Calculated properties

Calculations on SiCl3CH3 adsorbed on Si/Ti-terminated C54-TiSi2(131) (axes a < b < c) with detailed balance with unit sticking on optB88-vdW//rev-vdW-DF2 (remark: the same calculation in rev-vdW-DF2 missed its lab check on binding energies) yield a log10(k_des/s⁻¹) at 200 °C of 5.8, a log10(k_des/s⁻¹) at 300 °C of 7.5 and a log10(k_des/s⁻¹) at 400 °C of 8.7.